Crystal & Space group & System & Theory & Remark & Result \\
\hline
YTi$_2$Ir$_2$ & - & (100) thin film, about 8 Å thick (on the ordered crystal's own axes), with Pt for the outermost Ir & GGA-PBEsol & - & magnetic moment per atom 0.12 μ_B/atom \\
Li$_2$Nb$_2$Se$_3$S(11-20) surface & No. 156 & 8.6 Å film & r2SCAN+D3(BJ)-ATM & - & computed min. direct gap 0.346 eV \\
TiAlCu6 & Pmm2 & - & EAM (force field) & doubtful: it relaxed to a cell whose proportions differ from the given one's by over 8% & V/N 13.4 Å^3/atom \\
In6GaP3As4 & R3m & - & r2SCAN meta-GGA & - & formation energy per atom -0.38 eV/atom \\